First-principles data

Calculations on LaPdP(10-12) (#194) with DFT (r2SCAN) (remark: on (10−12), with the saddle 0.81 eV below the gas) yield a r2SCAN H₂S(g) dissociative chemisorption barrier of 0.00 eV.
Calculations on CaPdHg₅(1 1 2) (#123) with DFT (r2SCAN) (remark: on (112), S next to Ca, H to Ca and Hg) yield a r2SCAN H₂S(g) dissociative chemisorption barrier of 0.02 eV, an energy barrier for H₂S dissociation from the molecularly adsorbed state (r²SCAN) of 0.53 eV, a r2SCAN saddle-point energy for H₂S dissociation of 0.02 eV and an energy of dissociatively adsorbed H₂S with adjacent fragments, using the r²SCAN functional of -0.63 eV.
Calculations on the (100) surface of Dy2PdGe (P21/m) with the study of a molecule's splitting in DFT (r2SCAN, on a path from the gas that only a learned potential relaxed) (remark: on (100)) yield a r2SCAN H₂S(g) dissociative chemisorption barrier of 0.00 eV.
Calculations on PrPd₂Al(1 0 1) (#62) with DFT (r2SCAN) (remark: on (101), with the saddle 0.68 eV below the gas) yield a r2SCAN H₂S(g) dissociative chemisorption barrier of 0.00 eV.
With DFT (r2SCAN), we obtain for the (20-1) surface of Ni3Si4 (C2/m) (remark: on (20−1), with the saddle 0.11 eV below the gas) a r2SCAN H₂S(g) dissociative chemisorption barrier of 0.00 eV.
Calculations on SmPdGa(1 0 1) (#62) with DFT (r2SCAN) (remark: on (101), with the saddle 0.60 eV below the gas) yield a r2SCAN H₂S(g) dissociative chemisorption barrier of 0.00 eV.
With the study of a molecule's splitting in DFT (r2SCAN, on a path from the gas that only a learned potential relaxed), we obtain for the (001) surface of La3Pd3Zn8 (Immm) (remark: on (001)) a r2SCAN H₂S(g) dissociative chemisorption barrier of 0.00 eV.
With the study of a molecule's splitting in DFT (r2SCAN, on a path from the gas that only a learned potential relaxed), we obtain for Sm₃Pd₂Ge₃(0 1 0) (#63) (remark: on (010)) a r2SCAN H₂S(g) dissociative chemisorption barrier of 0.00 eV.
Calculations on Pd₁₃Zn₃(1 0 2) (#139) with DFT (r2SCAN) (remark: on (102), with the saddle 0.76 eV below the gas) yield a r2SCAN H₂S(g) dissociative chemisorption barrier of 0.00 eV.
Calculations on Mn₁₁Pd₂₁(1 1 1) (#123) with DFT (r2SCAN) (remark: on the MnPd3 side of (111), with the saddle 0.50 eV below the gas) yield a r2SCAN H₂S(g) dissociative chemisorption barrier of 0.00 eV.
Calculations on Ta₂Ni₃Ru₃(1 1 2) (#47) with DFT (r2SCAN) (remark: on (112), with the saddle 0.77 eV below the gas) yield a r2SCAN H₂S(g) dissociative chemisorption barrier of 0.00 eV.
Calculations on FePt₅(1 3 1) (#65) with DFT (r2SCAN) (remark: on (131), with the saddle 0.72 eV below the gas) yield a r2SCAN H₂S(g) dissociative chemisorption barrier of 0.00 eV.
With DFT (r2SCAN), we obtain for Ba₃Pd₂Zn(1 0 1) (#62) (remark: on (101), with the saddle 0.40 eV below the gas) a r2SCAN H₂S(g) dissociative chemisorption barrier of 0.00 eV.
Calculations on the (301) surface of FePt8 (I4/mmm) with DFT (r2SCAN) (remark: on (301), with the saddle 0.80 eV below the gas) yield a r2SCAN H₂S(g) dissociative chemisorption barrier of 0.00 eV.
With DFT (r2SCAN), we obtain for Ni₃RuGe₂(1 0 2) (#26) (remark: on the RuGe side of (102), with the saddle 0.86 eV below the gas) a r2SCAN H₂S(g) dissociative chemisorption barrier of 0.00 eV.
Calculations on Co₃Ni₈(1 1 3) (#12) with the study of a molecule's splitting in DFT (r2SCAN, on a path from the gas that only a learned potential relaxed) (remark: on (113)) yield a r2SCAN H₂S(g) dissociative chemisorption barrier of 0.00 eV.